Calculated properties

Q: What does (RPA+rSE)@PBEsol//r²SCAN+rVV10 give for the reaction HCl(g) → HCl(surface, split or whole) on HCl-adsorbed a-Al<sub>2</sub>O<sub>3</sub> (0.9 HCl/nm², initially bare surface) (in-plane supercell area: 1.11 nm2) (remark: not checked against measurements; a rebuilt layer, which a real surface needn't reach; one patch of a glass that a learned potential made)?
A: The average reaction energy from zero to this coverage is -2.42 eV.

Task: estimate the ωB97M-V//ωB97X-D3(BJ) result for the gas-phase dissociation RhOI⁻ → RhO⁻ + I (remark: not checked against measurements).
Answer: energy change on dissociation at 0 K 4.00 eV

Q: What does LAK on r²SCAN geometries give for an O atom (bonded to 2 In and 2 Zn; 3.01 Å from the defect) at an O vacancy holding two H (charge 0; as two H on metals; the missing O was bonded to 1 In, 1 Ga and 1 Zn; nearest metals Ga at 1.7 Å, Zn at 1.8 Å, In at 2.7 Å, Zn at 2.8 Å and In at 3.5 Å) in a-InGaZnO<sub>4</sub> at a low density of 5.24 g/cm³ (remark: such values missed their lab check; a learned potential made the glass)?
A: The ¹⁷O quadrupolar coupling constant C_Q is 3.01 MHz.

Q: What does hybrid DFT (HSE06) give for Mg<sub>Ti</sub> in rutile TiO<sub>2</sub> (P4<sub>2</sub>/mnm) (charge -1, spin 1/2, about Cs symmetry, nucleus: O with 1 Mg at 2.08 Å and 2 Ti at 2.08 to 2.10 Å, with the most spin) (remark: this charge is never the stable one)?
A: The isotropic hyperfine interaction with the oxygen-17 nucleus is -48.7 MHz, the ¹⁷O anisotropic hfi parameter (A∥ − a)/2 is -131 MHz, the e²qQ/h for ¹⁷O is -14.9 MHz, the quadrupolar asymmetry parameter η<sub>Q</sub> is 0.22, the N↑ − N↓ in the atom's Voronoi cell is 0.892 electrons and the local s-channel spin population (PAW-sphere projection) is 0.013 electrons.

Task: estimate the r²SCAN ΔSCF on r²SCAN+rVV10 geometries result for a C atom (in C3H9Si; bonded to 3 H and Si, and to Si of the surface) of the adsorbed product of the step SiMe3(NMe2) → SiMe3* + NMe2* on clean (0001) surface of β-Si<sub>3</sub>N<sub>4</sub> (coverage 0.67 × 10¹⁴ cm⁻²) (remark: its lab check passed, but had no case like this; the surface is metastable, as it has a lower form; the product may have lower forms).
Answer: BE(C 1s) relative to E<sub>vac</sub> of the surface prior to adsorption (single-line experimental calibration) 290.42 eV

Task: estimate the ωB97M-V/C-PCM//B3LYP-D4 result for the breaking of the Si-N bond by HF2⁻(aq) in SiN_x modeled as the cluster SiF3-NHSi(OH)3 (microsolvated by 3 extra waters, 1 mol/L etchant, associative route) (remark: this method missed its lab check; the change with temperature is unreliable; ωB97M-V's Si-N barriers are far below those from measured etch rates).
Answer: base-10 logarithm of the per-bond Eyring rate in s⁻¹ at 80 °C and an etchant concentration of 1 mol L⁻¹ 8.3

Q: What does B2GP-PLYP-D3(BJ)//ωB97X-D3(BJ) give for the gas-phase DEA reaction BCl(OH)<sub>2</sub> + e⁻ → B(OH)<sub>2</sub>⁻ + Cl (remark: not checked against measurements)?
A: The 0 K thermochemical limit for the reaction is 4.73 eV.

Q: What does r²SCAN-D4//ωB97X-D3(BJ) give for the gas-phase dissociative ionization e⁻ + BCl(NMe2)2 → B(NMe2)2⁺ + Cl + 2 e⁻ (remark: not checked against measurements)?
A: The 0 K thermochemical limit for the reaction is 10.17 eV.

Q: What does PBEsol + non-self-consistent spin-orbit coupling on rescaled r²SCAN geometries give for a freestanding 1.42-nm-thick (100)-oriented thin film of Mo (Im-3m) (9-layer slab at 300 K, current in the [011] direction) (remark: not checked against measurements)?
A: The width-normalized ballistic conductance at ΔE<sub>F</sub> = -0.2 eV is 15.6 G₀/nm, the width-normalized ballistic conductance at ΔE<sub>F</sub> = -0.1 eV is 15.4 G₀/nm, the width-normalized ballistic conductance at ΔE<sub>F</sub> = +0.1 eV is 17.6 G₀/nm and the width-normalized ballistic conductance at ΔE<sub>F</sub> = +0.2 eV is 17.2 G₀/nm.

Q: What does RPBE//rev-vdW-DF2 give for cleavage of hydrogen from surface-bound CNH<sub>2</sub>, with CNH and H both staying adsorbed, on RuAl(100) terminated by aluminum?
A: The E<sub>a</sub> from the adsorbed reactant is 0.95 eV.

Q: What does PBE0-D3(BJ)/SMD//B3LYP-D4 give for Si-N bond breaking by H2O (NH<sub>3</sub>-assisted, aqueous, Si3N4 cluster model SiF<sub>3</sub>-N(SiH<sub>3</sub>)<sub>2</sub>) (associative attack at 1 molar etchant, with 3 more water molecules included explicitly) (remark: this method missed its lab check; the change with temperature is unreliable; ωB97M-V's Si-N barriers are far below those from measured etch rates)?
A: The base-10 logarithm of the per-bond Eyring rate in s⁻¹ at 80 °C and an etchant concentration of 1 mol L⁻¹ is 5.4.

Task: estimate the PBEsol (partly with r²SCAN force constants) + T-matrix and Boltzmann transport result for N on O's site in rutile GeO2 (P42/mnm) (charge -1, no free-carrier scattering, 1e20 defects/cm³) (remark: the same calculation in r2SCAN missed its lab check on dopants that give free carriers; the defect's scattering is probably a little low).
Answer: ⟨τ<sub>ph</sub>-def⁻¹⟩ at 1.5 THz (IFC perturbation only) 0.037 ns⁻¹, ⟨τ<sub>ph</sub>-def⁻¹⟩ at 2 THz (IFC perturbation only) 0.11 ns⁻¹, ⟨τ<sub>ph</sub>-def⁻¹⟩ at 3 THz (IFC perturbation only) 0.85 ns⁻¹, ⟨τ<sub>ph</sub>-def⁻¹⟩ at 4 THz (IFC perturbation only) 5.0 ns⁻¹, ⟨τ<sub>ph</sub>-def⁻¹⟩ at 6 THz (IFC perturbation only) 28 ns⁻¹ and ⟨τ<sub>ph</sub>-def⁻¹⟩ at 8 THz (IFC perturbation only) 25 ns⁻¹

Task: estimate the RPBE on rescaled r²SCAN geometries result for a free-standing 1.06 nm thick (100) film of TiN (Fm-3m) (5 atomic layers) (remark: not checked against measurements).
Answer: E − E<sub>bulk</sub> per atom at 0 K 0.117 eV per atom and excess energy per unit nominal surface area at 0 K 1.02 J m⁻²

Task: estimate the r²SCAN-D4//ωB97X-D3(BJ) result for the gas-phase dissociative ionization e⁻ + AsH(NHMe)2 → AsH(NHMe)⁺ + NHMe + 2 e⁻ (remark: not checked against measurements).
Answer: 0 K thermochemical limit for the reaction 9.43 eV

Task: estimate the r²SCAN+rVV10 result for the reaction GeH2(g) + H* → GeH3* (insertion in a surface bond) at a surface Ge atom on Ge(110) surface covered with adsorbed hydrogen (1.36 nm² simulation cell).
Answer: interatomic distance of the newly created Ge-Ge bond in the reaction product 2.43 Å and interatomic distance of the newly created Ge-H bond in the reaction product 1.52 Å

Q: What does r²SCAN+rVV10 give for one helium atom on suspended graphene containing a single carbon vacancy (at the transition state for permeation)?
A: The membrane deformation energy is 0.50 eV and the total spin magnetic moment is 0.00 Bohr magnetons.